{"compound": "the aqueous cleavage of the Si-N bond of Si(NH2)2F-NH2 (a cluster model of silicon nitride) by F⁻", "system": "3 further explicit waters, etchant at 1 mol/L, associative path", "method": "ωB97M-V/SMD//B3LYP-D4", "remark": "this method missed its lab check", "Gibbs energy of the third transition state relative to the separated reactants (Si-F forms, 25 °C) [kJ/mol]": 72.6, "Gibbs energy of the fourth intermediate relative to the separated reactants (adduct, 25 °C) [kJ/mol]": 35.2, "Gibbs energy of the fourth transition state relative to the separated reactants (Si-N breaks, 25 °C) [kJ/mol]": 39.9, "Gibbs energy of the product complex relative to the separated reactants (25 °C) [kJ/mol]": -26.7}
{"compound": "Si-Si bond cleavage in SiH2F-SiH3 (a cluster model of silicon) by HF2⁻ in aqueous solution", "system": "associative pathway, 3 additional explicit waters, etchant concentration 1 mol/L", "method": "r2SCAN-D4/SMD//B3LYP-D4", "remark": "this method missed its lab check; in ωB97M-V/SMD it lies below a neighboring minimum, so is no barrier from that side", "Gibbs energy of the third transition state relative to the separated reactants (Si-F forms and H transfer, 25 °C) [kJ/mol]": 57.5, "Gibbs energy of the fourth transition state relative to the separated reactants (2 H transfers, 25 °C) [kJ/mol]": 26.5}
{"compound": "the aqueous cleavage of the Si-N bond of Si(NH2)2F-NHSiH3 (a cluster model of silicon nitride) by NH2OH (by its O)", "system": "3 further explicit waters, etchant at 1 mol/L, associative path", "method": "PBE0-D3(BJ)/SMD//B3LYP-D4", "remark": "this method missed its lab check; in ωB97M-V/SMD it lies below a neighboring minimum, so is no barrier from that side", "Gibbs energy of the third transition state relative to the separated reactants (H transfer, 25 °C) [kJ/mol]": 18.8, "Gibbs energy of the fourth transition state relative to the separated reactants (H transfer, 25 °C) [kJ/mol]": -2.7, "Gibbs energy of the sixth transition state relative to the separated reactants (H transfer, 25 °C) [kJ/mol]": 9.3, "Gibbs energy of the seventh transition state relative to the separated reactants (H transfer, 25 °C) [kJ/mol]": 12.6}
{"compound": "the aqueous cleavage of the Si-N bond of SiF3-NH2 (a cluster model of silicon nitride) by F⁻", "system": "3 further explicit waters, etchant at 1 mol/L, associative path", "method": "ωB97M-V/SMD//B3LYP-D4", "remark": "this method missed its lab check; in ωB97M-V/SMD it lies below a neighboring minimum, so is no barrier from that side", "Gibbs energy of the third transition state relative to the separated reactants (2 H transfers, 25 °C) [kJ/mol]": 7.9}
{"compound": "aqueous reaction Si(NHSiH3)(NH2)2-NH2 + OH⁻ (Si–N scission, SiN_x cluster model)", "system": "associative pathway, 3 additional explicit waters, etchant concentration 1 mol/L", "method": "r2SCAN-D4/SMD//B3LYP-D4", "remark": "this method missed its lab check; in ωB97M-V/SMD it lies below a neighboring minimum, so is no barrier from that side", "Gibbs energy of the third transition state relative to the separated reactants (Si-N breaks, 25 °C) [kJ/mol]": 15.2}
{"compound": "OH⁻-induced Si–N scission of Si(OSiH3)2(OH)-NHSiH3 (SiON cluster model) in water", "system": "associative pathway, 3 additional explicit waters, etchant concentration 1 mol/L", "method": "ωB97M-V/C-PCM//B3LYP-D4", "remark": "this method missed its lab check; in ωB97M-V/SMD it lies below a neighboring minimum, so is no barrier from that side", "Gibbs energy of the third transition state relative to the separated reactants (Si-N breaks and H transfer, 25 °C) [kJ/mol]": 21.5}
{"compound": "ethylenediamine-assisted hydrolysis of the Si–Si bond in the silicon cluster model SiH2(SiH3)-SiH3 in aqueous solution", "system": "associative pathway, 3 additional explicit waters, etchant concentration 1 mol/L", "method": "ωB97M-V/C-PCM//B3LYP-D4", "remark": "this method missed its lab check; in ωB97M-V/SMD it lies below a neighboring minimum, so is no barrier from that side", "Gibbs energy of the third transition state relative to the separated reactants (H transfer, 25 °C) [kJ/mol]": 63.4}
{"compound": "the aqueous cleavage of the Ga-P bond of Ga(OH)2(H2O)-PH2 (a cluster model of GaP) by HF", "system": "2 further explicit waters, etchant at 1 mol/L, a path on which the metal first binds the new group", "method": "LC-ωPBE-D3(BJ)/SMD//B3LYP-D4", "remark": "this method missed its lab check; in ωB97M-V/SMD it lies below a neighboring minimum, so is no barrier from that side; includes the metal's uptake of water; the metal may hold too few waters", "Gibbs energy of the third transition state relative to the separated reactants (Ga-P breaks, 25 °C) [kJ/mol]": -13.5}